Crystal, Symmetry, Case, Functional, Remark, Result, measured
D03 Fe3Ga, Fm-3m, -, vdW-DF2, -, density of states within about 0.4 eV of the Fermi energy 1.078 states/eV per atom; near-E_F spin polarization -36.78 %; largest single-site spin moment (m_max) 2.374 Bohr magnetons, "ordered moment 1.5 μB (for Fe, 298 K, site A)"
ZnGaAlS4, I-4, "B substituting for Zn, 1 in 5", r2SCAN meta-GGA, doubtful: two programs disagree under PBEsol, unit-cell edge length c 10.52 Å, -